{"compound": "L12 AlCu3", "space_group": "Pm-3m", "method": "optB88-vdW", "density of states within about 0.2 eV of the Fermi level [states/eV per atom]": 0.296, "mean Fermi velocity [10⁵ m/s]": 10.98}
{"compound": "Cu3Se2", "space_group": "#155", "system": "lattice fixed to that of Pd3Se2", "method": "LDA", "density of states within about 0.2 eV of the Fermi level [states/eV per atom]": 1.008}
{"compound": "ZrNbGe2Sb2", "space_group": "#99", "method": "MS-PBEl", "density of states within about 0.2 eV of the Fermi level [states/eV per atom]": 0.288}
{"compound": "WVN", "space_group": "#10", "method": "r²SCAN", "density of states within about 0.2 eV of the Fermi level [states/eV per atom]": 0.478, "Drude plasma energy (mean over directions) [eV]": 2.884, "resistivity times mean free path, ρλ (mean over directions) [10⁻¹⁶ Ω m²]": 18.44}
{"compound": "Ba2SrZn", "space_group": "#123", "method": "r²SCAN", "density of states within about 0.2 eV of the Fermi level [states/eV per atom]": 1.148, "mean Fermi velocity [10⁵ m/s]": 3.032, "Drude plasma energy (mean over directions) [eV]": 3.049, "Drude plasma energy (in the basal plane) [eV]": 3.033, "Drude plasma energy (along c) [eV]": 3.079, "resistivity times mean free path, ρλ (mean over directions) [10⁻¹⁶ Ω m²]": 20.71}
{"compound": "anti-rutile dititanium nitride", "system": "+1.5% [110] uniaxial strain", "method": "r2SCAN-L", "density of states within about 0.2 eV of the Fermi level [states/eV per atom]": 0.494, "energy relative to the unstrained cell [meV/atom]": 2.943, "uniaxial stress, positive in tension [GPa]": 5.251}
{"compound": "Ti3C2N", "space_group": "#164", "system": "+2.4% [1-100] uniaxial strain", "method": "mBEEF", "density of states within about 0.2 eV of the Fermi level [states/eV per atom]": 0.223}
{"compound": "RhCu2Zn4", "space_group": "#139", "method": "LAK", "density of states within about 0.2 eV of the Fermi level [states/eV per atom]": 0.298}
{"compound": "Ru2RhAl3", "space_group": "Cmmm", "method": "LDA", "density of states within about 0.2 eV of the Fermi level [states/eV per atom]": 0.664}
{"compound": "ScPt2Zn", "space_group": "I4/mmm", "system": "-1.5% uniaxial strain along [100]", "method": "r²SCAN", "density of states within about 0.2 eV of the Fermi level [states/eV per atom]": 0.277, "mean Fermi velocity [10⁵ m/s]": 7.801, "energy relative to the unstrained cell [meV/atom]": 1.553, "uniaxial stress, positive in tension [GPa]": -1.975}
{"compound": "CaSc2Cu3", "space_group": "P4/mmm", "method": "optB88-vdW", "density of states within about 0.2 eV of the Fermi level [states/eV per atom]": 0.801}
{"compound": "Ra2YMoO6", "space_group": "Fm-3m", "system": "+1.5% biaxial strain in the (001) plane, other dimensions held", "method": "HSE03+SOC", "density of states within about 0.2 eV of the Fermi level [states/eV per atom]": 0.378, "mean in-plane stress, positive in tension [GPa]": 4.809}
{"compound": "WMo2VC4", "space_group": "#25", "method": "r²SCAN", "density of states within about 0.2 eV of the Fermi level [states/eV per atom]": 0.433}
{"compound": "ordered Pt3Si0.5Ge1.5", "space_group": "#12", "system": "+1.6% strain along [100], no Poisson relaxation", "method": "GGA-PBEsol", "density of states within about 0.2 eV of the Fermi level [states/eV per atom]": 0.380, "energy relative to the unstrained cell [meV/atom]": 3.423, "uniaxial stress, positive in tension [GPa]": 4.241}
{"compound": "ordered Al0.25In0.75Te", "space_group": "#221", "method": "HSE", "remark": "doubtful", "density of states within about 0.2 eV of the Fermi level [states/eV per atom]": 0.348}
{"compound": "Mo2IrNi", "space_group": "#25", "method": "OFR2", "density of states within about 0.2 eV of the Fermi level [states/eV per atom]": 0.747, "mean Fermi velocity [10⁵ m/s]": 3.979}
{"compound": "TiTaNb2", "space_group": "#216", "method": "r2SCAN+SOC", "density of states within about 0.2 eV of the Fermi level [states/eV per atom]": 1.717, "mean Fermi velocity [10⁵ m/s]": 4.113}
{"compound": "TaPt", "space_group": "#129", "system": "-3% isotropic strain within the (100) plane", "method": "GGA-PBEsol", "density of states within about 0.2 eV of the Fermi level [states/eV per atom]": 0.512, "mean Fermi velocity [10⁵ m/s]": 5.205, "energy relative to the unstrained cell [meV/atom]": 22.02, "mean in-plane stress, positive in tension [GPa]": -7.028}
{"compound": "RuCuO3", "space_group": "#47", "method": "HSE", "density of states within about 0.2 eV of the Fermi level [states/eV per atom]": 0.167}
{"compound": "W4Ru3", "space_group": "#160", "method": "GGA-PBEsol", "density of states within about 0.2 eV of the Fermi level [states/eV per atom]": 1.048, "shear modulus (Hill average) [GPa]": 69.77, "Young's modulus (Hill average) [GPa]": 193.6, "elastic constant C11 [GPa]": 433.4, "elastic constant C12 [GPa]": 214.3, "elastic constant C13 [GPa]": 211.1}
{"compound": "Al4NAs3", "space_group": "#38", "system": "+1% isotropic strain within the (001) plane", "method": "r²SCAN", "remark": "doubtful: the average over energy may be far from the value at the Fermi level itself, and can even change the other way", "density of states within about 0.2 eV of the Fermi level [states/eV per atom]": 0.078}
{"compound": "Nb3Ni", "space_group": "Pm-3n", "method": "TM", "density of states within about 0.2 eV of the Fermi level [states/eV per atom]": 1.143}
{"compound": "Cd4Co", "space_group": "#87", "system": "+2.25% isotropic strain within the (001) plane", "method": "GGA-PBEsol", "density of states within about 0.2 eV of the Fermi level [states/eV per atom]": 0.498, "energy relative to the unstrained cell [meV/atom]": 3.810, "mean in-plane stress, positive in tension [GPa]": 1.386}
{"compound": "NbZr3C2N2", "space_group": "#65", "method": "AM05", "density of states within about 0.2 eV of the Fermi level [states/eV per atom]": 0.316}